Calculated properties

## FePd4Co2Pt2 in C2/m
HISS results
calculated bandgap energy: 0.0 eV